DFT results

the aqueous cleavage of the Si-O bond of Si(OSiH3)F2-OSiH3 (a cluster model of SiO2) by OH⁻ (3 further explicit waters, etchant at 1 mol/L, associative path) was studied in PBE0-D3(BJ)/SMD//B3LYP-D4 (remark: this method missed its lab check), where its Gibbs energy of the reactant complex relative to the separated reactants (25 °C) equals 37.6 kJ/mol, its Gibbs energy of the first transition state relative to the separated reactants (Si-O forms and H transfer, 25 °C) equals 41.4 kJ/mol, its Gibbs energy of the intermediate relative to the separated reactants (adduct, 25 °C) equals -46.1 kJ/mol, its Gibbs energy of the second transition state relative to the separated reactants (Si-O breaks, 25 °C) equals 15.6 kJ/mol and its Gibbs energy of the product complex relative to the separated reactants (25 °C) equals -34.8 kJ/mol.